DFT results

KZnSbS3 [P21/m] by r²SCAN+rVV10 → m*_h,b 0.93 m₀, effective mass of holes at an angle of 8° to [101] 2.5 m₀, effective mass of holes at an angle of 10° to [10−1] 14 m₀
ZnInAlF6 [Imma] by DFT-r2SCAN → hole effective mass along [100] 4.3 m₀, m*_h,b 17 m₀, hole effective mass along [001] 19 m₀
K3VCl7 [Cm] by r²SCAN+U+rVV10 → effective mass of holes at an angle of 8° to [101] 8.2 m₀, m*_h,b 14 m₀, effective mass of holes at an angle of 13° to [10−1] 23 m₀
Ba3InGa2O8 [C2/m] by DFT-r2SCAN → m*_h,b 1.0 m₀, m_h* (7° from a) 3.9 m₀, valence-band hole effective mass at an angle of 7° to the reciprocal axis c* 20 m₀
CrO3 [Pmc21] by r²SCAN+rVV10 → hole effective mass along [001] 3.0 m₀, m*_h,b 4.1 m₀, hole effective mass along [100] 8.3 m₀
Pt3P2S8 [P-3m1] by r²SCAN+rVV10 → hole effective mass m_h* in the (001) plane 2.0 m₀, hole effective mass along [001] 8.2 m₀
BaPt(BO3)2 [R-3] by DFT-r2SCAN → hole effective mass m_h* in the (001) plane 2.4 m₀, hole effective mass along [001] 2.7 m₀
RaCoO2Cl [Cmcm] by r²SCAN+U → hole effective mass along [001] 2.4 m₀, hole effective mass along [100] 13 m₀
NiO2 [P63mc] by r²SCAN+U+rVV10 → hole effective mass m_h* in the (001) plane 3.4 m₀, hole effective mass along [001] 5.0 m₀
CsTl2InCl6 [R-3] by r²SCAN+rVV10 → hole effective mass m_h* in the (001) plane 1.6 m₀, hole effective mass along [001] 4.4 m₀
La4N2S3 [Pnnm] by DFT-r2SCAN → hole effective mass along [100] 0.89 m₀, hole effective mass along [001] 0.89 m₀
PdSiS [Pca21] by DFT-r2SCAN → hole effective mass along [100] 0.29 m₀, m*_h,b 0.49 m₀, hole effective mass along [001] 0.67 m₀